Computed values

| formula | system | method | remark | result |
|---|---|---|---|---|
| hydroxylated α-cristobalite SiO2(101) with 4.9 single silanols per nm² | reaction Hf-O-H* + Hf(NMe2)4 → Hf-O-Hf(NMe2)3* + HNMe2 (next cycle's ligand exchange; following O-H* + HfCl4 → O-HfCl3* + HCl and then O-HfCl3* + H2O → O-HfCl2(OH)* + HCl and then O-HfCl2(OH)* + H2O → O-HfCl(OH)2* + HCl and then O-HfCl(OH)2* + H2O → O-Hf(OH)3* + HCl; the grafted Hf is bonded to one O and one OH of the surface), surface cell area 1.63 nm² | ωB97M-V//r2SCAN+rVV10 | not checked against measurements | adsorption energy before reaction (negative if bound) -2.22 eV; reaction energy (from the separated reactants to the separated products, at the best site found) -1.70 eV |
| hydrogen-passivated Si(100)-2×1 surface with one hydrogen atom on each dimer atom | etch step (*Si)2(*SiH)SiH + HCl(g) → (*Si)2SiHCl + *SiH2 (HCl breaking the Si-Si dimer bond; biaxially strained by +2%), 1.23 nm² supercell | HSE06-D3(BJ)//r2SCAN+rVV10 with a CCSD(T) cluster correction | not checked against measurements | adsorption energy before reaction (negative if bound) -0.14 eV; reaction energy (from the separated reactants to the product) -0.99 eV |